First-principles data

Task: estimate the DD-r2SCAN result for an O vacancy defect in wurtzite BeO (net spin 0 μB at charge -2 and 1 μB at charge -3) (remark: a lower electronic state was found; one charge is never the lowest (negative U); one vibration describes it poorly; such values missed their lab check).
Answer: electron–phonon coupling strength (Huang–Rhys factor) in charge state -2, from the geometry of charge state -3 28, effective vibrational energy ħΩ of the charge -2 state along the -2/-3 configuration coordinate 77 meV, electron–phonon coupling strength (Huang–Rhys factor) in charge state -3, from the geometry of charge state -2 25, effective vibrational energy ħΩ of the charge -3 state along the -2/-3 configuration coordinate 52 meV and emission linewidth at 0 K for hole capture by the -3 charge state 0.72 eV

Q: What does r²SCAN give for an O atom (bonded to 3 Ga; 2.48 Å from the defect) at an O vacancy holding two H (charge +2; as one H on metal and a hydroxyl; the missing O was bonded to 2 In and 2 Ga; nearest metals Ga at 2.0 Å, In at 2.3 Å, Ga at 2.3 Å, In at 3.0 Å and In at 3.3 Å) in non-crystalline In-Ga oxide of metal composition In:Ga = 1:1 (remark: such values missed their lab check; a learned potential made the glass)?
A: The C_Q(¹⁷O) is 5.89 MHz and the quadrupolar asymmetry parameter η_Q is 0.21.

Task: estimate the PBEsol on r2SCAN geometries result for Sn diffusion via vacancies in cubic TiC (Fm-3m) (on C's site, paired with a vacancy of C, rich limits set by the pure elements or spontaneous vacancies, ignoring other compounds) (remark: the same calculation in r2SCAN missed its lab check; diffusion in real samples may be far faster).
Answer: activation energy for diffusion including vacancy formation in the titanium-rich limit 2.74 eV and activation energy for diffusion including vacancy formation in the carbon-rich limit 3.41 eV

Task: estimate the PBEsol on HSE06 geometries result for La incorporated on the Hf sublattice adjacent to La incorporated on the Zr sublattice in ordered Hf0.5Zr0.5O2 (Pc) (polar orthorhombic phase, Hf and Zr in alternate (001) planes, charge -1, spin 1/2, about C1 symmetry, nucleus: O with 2 Hf at 2.07 to 2.11 Å and 1 Zr at 2.16 Å, 2.68 Å from the atom with the most spin) (remark: this charge is never the stable one; the defect's images may have set the spin's place).
Answer: isotropic part of the ¹⁷O hyperfine tensor -4.90 MHz, uniaxial hyperfine constant b of the oxygen-17 nucleus (A∥ = a + 2b) -10.3 MHz, quadrupolar coupling constant χ of oxygen-17 0.74 MHz and Voronoi spin population of the atom 0.065 electrons